Pd2Si [P4/nmm], neutral Si vacancy, 24-atom cell, Si-rich
functional: PET-OMat-S (machine-learned potential)
formation energy E_f: 2.25 eV